Calculations on YSc2In3Se6 (yttrium scandium indium selenide) (C2/m) with DD-r2SCANH yield a calculated largest spacing between adjacent energy levels near the Fermi level of 1.010 eV and a calculated E_LUMO − E_HOMO of 1.010 eV.

Calculations on SnSiO3 (R-3) with HSE06 hybrid DFT yield a calculated largest spacing between adjacent energy levels near the Fermi level of 3.084 eV and a calculated E_LUMO − E_HOMO of 3.084 eV.

Calculations on Ga_Hg (next to 4 Se) in Hg3Zn5SSe7 (Pm) (site fraction 1/6) with HSE06 hybrid DFT yield a calculated largest spacing between adjacent energy levels near the Fermi level of 1.209 eV and a calculated E_LUMO − E_HOMO of 0.000 eV.

Calculations on Li_i^0 in pyrite-type palladium pernitride (Pa-3) (calculated in a cell of 48 atoms) with HSE06 hybrid DFT yield a calculated largest spacing between adjacent energy levels near the Fermi level of 0.222 eV and a calculated E_LUMO − E_HOMO of 0.000 eV.